Computed values

Task: estimate the HSE06 + SOC result for In0.5625Ga0.4375As/In0.875Ga0.125As on InP(001).
Answer: E_c(In0.875Ga0.125As) - E_c(In0.5625Ga0.4375As) -0.135 eV, E_v(In0.5625Ga0.4375As) - E_v(In0.875Ga0.125As) -0.096 eV, theoretical band gap of In0.5625Ga0.4375As 0.601 eV and theoretical band gap of In0.875Ga0.125As 0.369 eV

Task: estimate the HSE06 + SOC result for GaAs/MgS on GaAs(110).
Answer: E_v(GaAs) - E_v(MgS) 2.693 eV, theoretical band gap of GaAs 1.304 eV and theoretical band gap of MgS 4.532 eV

Task: estimate the r2SCAN with HSE06 band edges result for a ScAl3/O-terminated diamond(111) Schottky contact (remark: this method failed its lab check).
Answer: electron barrier height 3.68 eV and hole barrier height 1.61 eV

Q: What does r2SCAN meta-GGA give for a crystalline Nb3TiC4/a-HfO2 stack, with 7 O/nm² at the interface (remark: a learned potential made the glass; this method failed its lab check)?
A: The effective gate work function φ_m,eff is 4.068 eV.

Task: estimate the HSE06 + SOC result for Zn0.5625Mg0.4375S0.375Te0.625/Cd0.375Mg0.625Se0.8125Te0.1875, coherently strained to (001)-oriented GaSb.
Answer: E_c(Cd0.375Mg0.625Se0.8125Te0.1875) - E_c(Zn0.5625Mg0.4375S0.375Te0.625) -0.412 eV, E_v(Zn0.5625Mg0.4375S0.375Te0.625) - E_v(Cd0.375Mg0.625Se0.8125Te0.1875) 0.548 eV, theoretical band gap of Zn0.5625Mg0.4375S0.375Te0.625 2.137 eV and theoretical band gap of Cd0.375Mg0.625Se0.8125Te0.1875 2.273 eV

Task: estimate the r2SCAN with hybrid band edges result for amorphous Ta0.7Y0.3O2.2 on GaN (remark: a learned potential made the glass; this method failed a lab check: barrier for electrons).
Answer: E_c(Ta0.7Y0.3O2.2) - E_c(GaN) 1.459 eV

Task: estimate the r2SCAN meta-GGA result for TiZn3 on ZnO(0001).
Answer: interfacial energy -1.33 J/m2

Task: estimate the r2SCAN meta-GGA result for Nb on amorphous SiO2 (remark: a learned potential made the glass).
Answer: effective gate work function φ_m,eff 3.968 eV, vacuum work function of the separated metal slab 3.790 eV and unrelaxed work of separation 2.466 J/m2

Q: What does HSE06 + SOC give for Al0.9375Ga0.0625N/Al0.5Ga0.5N on AlN(0001)?
A: The E_c(Al0.5Ga0.5N) - E_c(Al0.9375Ga0.0625N) is -0.681 eV, the theoretical band gap of Al0.9375Ga0.0625N is 5.474 eV and the theoretical band gap of Al0.5Ga0.5N is 4.367 eV.

Task: estimate the r2SCAN with HSE06 band edges result for an Os/diamond(110) Schottky contact (remark: this method failed its lab check).
Answer: electron barrier height 4.31 eV and hole barrier height 0.98 eV

Task: estimate the r2SCAN meta-GGA result for a TaNi2Ga/AlP(001) Schottky contact.
Answer: interfacial energy 1.10 J/m2

Q: What does r2SCAN+rVV10 with HSE06 band edges give for 1T-TaS2/monolayer Bi2Se3 (remark: this method failed a lab check: a barrier's change between two contacts, against spectra)?
A: The hole barrier height is 1.151 eV.